Calculated properties

magnesium titanium selenide MgTi4Se8 (space group R-3m)
functional: DFT-r2SCAN
Ti 3d PDOS at EF (states/eV/Ti atom): 1.29
Se 4p PDOS at EF (states/eV/Se atom): 0.091

scandium plutonium bromide Sc2PuBr6 (space group C2/m)
functional: r2SCAN+rVV10
average electron effective mass: 11.00 m_0

Cu2MgSiTe3S (space group Cm)
functional: DFT-r2SCAN
bandgap (r2SCAN, SOC not included): 1.20 eV

lithium iron tin oxide Li2FeSnO4 (space group C2/c)
functional: DFT-HSE06
maximum absolute site-projected moment within Fe spheres: 3.43 Bohr magnetons